Calculations on Si–N bond cleavage by OH⁻ at SiF2-NH in the SiF2NH(SiH2NH)3 ring (silicon nitride cluster model) in aqueous solution (associative attack at 1 molar etchant, with 3 more water molecules included explicitly) with LC-ωPBE-D3(BJ)/SMD//B3LYP-D4 (remark: this method missed its lab check; the change with temperature is unreliable; ωB97M-V's Si-N barriers are far below those from measured etch rates) yield a log10 of the reaction rate per bond in 1/s from the Eyring equation at 80 °C with 1 M etchant of 3.7.
With DFT-r2SCAN, we obtain for a Ga atom (bonded to 4 O; 3.07 Å from the defect) at interstitial H (charge -1; as a hydroxyl; nearest metals Zn at 2.2 Å, Zn at 2.4 Å, Ga at 2.5 Å, Ga at 3.0 Å and Ga at 3.0 Å) in a-Ga-Zn-O (cation ratio Ga:Zn = 1:1) (remark: such values missed their lab check; a learned potential made the glass; metals trap two of the electrons; includes a lasting rearrangement of the glass) a C_Q (e²qQ/h) of ⁷¹Ga of -5.2 MHz and an electric field gradient asymmetry parameter of 0.70.